DFT results

| formula | space group | theory | cell volume per atom [Å³ per atom] |
|---|---|---|---|
| As1 Br1 K2 Li2 | R3m | DFT-LDA | 30.5 |